Calculated properties

Ti2Cu3Ga [R-3m] / PET-OMat-S (machine-learned potential) / formation energy per atom: -0.2 eV per atom